Simulation summary

monoclinic lutetium tellurate (Lu₂TeO₆) (P2/c) by a learned potential, on a structure that the potential relaxed and DFT didn't => volume by a learned potential, on a structure that it relaxed and DFT didn't 11.95 Å³ per atom, formation energy by a learned potential, on a structure that it relaxed and DFT didn't -2.859 eV per atom, energy above rivals by a learned potential, on a structure that it relaxed and DFT didn't 18 meV per atom
tetragonal Sc₃N (I4/mmm) by DFT-r2SCAN (remark: the magnetic order is undecided) => largest atomic moment 0.61 μB, magnetisation 0.28 T, size of the spin polarisation at Fermi level 32 %, lead of parallel spins over the best other order 0.0 meV per magnetic atom